Simulation summary

Calculations on the gas-phase reaction PtF4 → PtF3 + F with a collision-limit estimate on ωB97M(2)//PBE0-D3(BJ) with Lindemann falloff (remark: not checked against measurements; spin-orbit coupling is treated only roughly) yield a log k upper limit (base 10, k in s⁻¹) at 300 °C and 100 Pa N2 of -10.1. Calculations on the gas-phase reaction Pt(acac)2 → Pt(acac)(CH3) + CH3C(O)CHCO (acac: acetylacetonate) with transition-state theory on CCSD(T)//PBE0-D3(BJ) with Lindemann falloff (remark: the same calculation in ωB97M-V missed its lab check on main-group rates; the saddle lies below the separated products; a bond opens before this saddle, over an unknown barrier) yield a log k upper limit (base 10, k in s⁻¹) at 300 °C and 100 Pa N2 of -5.7. Calculations on the gas-phase reaction Ni(CH2CHCH2)Cp → NiHCp + CH2CCH2 with transition-state theory on CCSD(T)//PBE0-D3(BJ) with Lindemann falloff (remark: the same calculation in ωB97M-V missed its lab check on main-group rates; the saddle lies below the separated products; a large T1 diagnostic; the program warned about an electronic state; a bond opens before this saddle, over an unknown barrier; the products need a change of spin) yield a log k upper limit (base 10, k in s⁻¹) at 300 °C and 100 Pa N2 of -10.4. With a collision-limit estimate on CCSD(T)//PBE0-D3(BJ) with Lindemann falloff, we obtain for the gas-phase reaction SiF3CH3 → SiF3CH2 + H (remark: not checked against measurements) a log k upper limit (base 10, k in s⁻¹) at 300 °C and 100 Pa N2 of -21.5. Calculations on the gas-phase reaction SiH3Cl → SiH3 + Cl with a collision-limit estimate on ωB97M-V//PBE0-D3(BJ) with Lindemann falloff (remark: not checked against measurements) yield a log k upper limit (base 10, k in s⁻¹) at 300 °C and 100 Pa N2 of -27.2. With a collision-limit estimate on r2SCAN-D4//PBE0-D3(BJ) with Lindemann falloff, we obtain for the gas-phase reaction cyclo[CH(SiI3)CHCHCHCH] → cyclo[CH(SiI2)CHCHCHCH] + I (remark: not checked against measurements) a log k upper limit (base 10, k in s⁻¹) at 300 °C and 100 Pa N2 of -7.4. With a collision-limit estimate on CCSD(T)//PBE0-D3(BJ) with Lindemann falloff, we obtain for the gas-phase reaction WO2I2 → WO2I + I (remark: not checked against measurements) a log k upper limit (base 10, k in s⁻¹) at 300 °C and 100 Pa N2 of -12.8. Calculations on the gas-phase reaction WO2F2 → WO2F + F with a collision-limit estimate on ωB97M-V//PBE0-D3(BJ) with Lindemann falloff (remark: not checked against measurements) yield a log k upper limit (base 10, k in s⁻¹) at 300 °C and 100 Pa N2 of -35.4. Calculations on the gas-phase reaction Mo(C6H6)(CO)3 → Mo(CO)3 + C6H6 with a collision-limit estimate on PBE0-D3(BJ) with Lindemann falloff (remark: not checked against measurements) yield a log k upper limit (base 10, k in s⁻¹) at 300 °C and 100 Pa N2 of -4.1. With a collision-limit estimate on ωB97M-V//PBE0-D3(BJ) with Lindemann falloff, we obtain for the gas-phase reaction MoH2Cp2 → MoHCp2 + H (remark: not checked against measurements) a log k upper limit (base 10, k in s⁻¹) at 300 °C and 100 Pa N2 of -8.0. With a collision-limit estimate on CCSD(T)//PBE0-D3(BJ) with Lindemann falloff, we obtain for the gas-phase reaction CHCCHCCCHCHO → CHCCHCCCH + HCO (remark: not checked against measurements) a log k upper limit (base 10, k in s⁻¹) at 300 °C and 100 Pa N2 of -10.3. Calculations on the gas-phase reaction cyclo[C(CH3)(SiH3)CHCHCHCH] → MeCp + SiH3 with a collision-limit estimate on CCSD(T)//PBE0-D3(BJ) with Lindemann falloff (remark: not checked against measurements) yield a log k upper limit (base 10, k in s⁻¹) at 300 °C and 100 Pa N2 of -6.1.